Computed values

| crystal | symmetry | case | measured | functional | remark | result |
|---|---|---|---|---|---|---|
| ceria (CeO2) | - | - | a = 5.413 Å (fluorite, powder, XRD), density 7.3 g/cm³ (cubic) | DFT-HSE06 | - | a-axis length 5.394 angstrom; mass per unit volume 7.282 g/cm^3; mean nearest-neighbor separation 2.336 angstrom; minimum nearest-neighbour distance 2.336 angstrom |
| Ti2Se3 | P21/m | (010) surface, 3.5 Å film | - | GAM | - | DOS near E_F (about ±0.2 eV) 1.017 states/eV per atom |
| MgSn4ZnO6 | - | neutral Mg-on-Sn antisite (site 3 of 4) in a sheet, 36-atom cell, from the pure elements | - | vdW-DF2 | doubtful: it includes the strain energy of another functional's geometry | E_f -2.48 eV |
| Ba2LaCu5S6 | #12 | N_{S} defect (3-fold site), 1-in-12 replacement | - | HISS | doubtful | calculated maximum gap around the Fermi energy 0.977 eV |
| cobalt phosphoselenide | #61 | - | - | r2SCAN+rVV10 | doubtful: it includes the strain energy of another functional's geometry | heat of formation -0.52 eV atom⁻¹ |
| Zr2AgS4 | #141 | Sc_{Zr} defect, 1-in-8 replacement | - | DFT-r2SCAN | - | substitution energy -0.97 eV |
| BiScTe3 | R3m | sheet, 2 layers | - | LDA+SOC | doubtful | VBM depth below vacuum 5.27 eV |
| Mn2AlSi | #123 | Sb_{Si} defect, 1-in-8 replacement | - | DFT-r2SCAN | - | DOS near E_F (about ±0.4 eV) 0.750 states/eV per atom; electron spin polarization in an energy window around E_F -77.71 %; total spin magnetic moment of the cell 20.84 μ_B; maximum local spin moment 1.577 μ_B |
| MgZn2Te3(010) surface | #36 | slab thickness = 11.4 Å | - | DFT-HSE06 | - | calculated lowest direct bandgap 2.677 eV |
| CsRbO2Cl(010) surface | #8 | slab thickness = 7.3 Å | - | DFT-r2SCAN | - | mean nearest-neighbor separation 2.318 angstrom; separation of the film's two opposite outermost atomic planes 5.187 angstrom; minimum nearest-neighbour distance 1.319 angstrom |
| TaPd2 | Immm | Sn substituting for Pd, 1 in 18 | - | TM | - | DOS near E_F (about ±0.4 eV) 0.539 states/eV per atom |
| La8GeSe7 | I4/mmm | neutral H interstitial, 32-atom cell | - | DFT-HSE06 | - | DOS near E_F (about ±0.4 eV) 0.414 states/eV per atom |